GGA-PBE gives the (11-20) face of trigonal Zn2STe (No. 156) (8.1 Å thick layer) a valence band maximum below the vacuum level of 5.45 eV.
WC predicts that the (110) face of cubic BN (9.0 Å thick layer) has a valence band maximum below the vacuum level of 6.81 eV.